RuTiS4 [Cmmm], at 10 GPa
functional: GGA-PBE
N(E) within ~0.2 eV of E$_F$: 0.601 states/eV per atom